Mg4ScSe5 (I4/mmm), (001) surface, 13.7 Å film by PET-OMat-S (machine-learned potential) → surface formation energy 0.28 J/m²
Al7P3As3Sb (Imm2), V(P)⁰ defect (site 2 of 3), supercell size: 28 atoms by DFT (LDA) (remark: doubtful) → cell spin magnetic moment 0.000 μB, highest spin magnetic moment among all atomic sites 0.000 μB